DFT results

orthorhombic Al1 Ga3 Sb4 [#38]
functional: DFT-r2SCAN
atomic volume: 29 Å^3/atom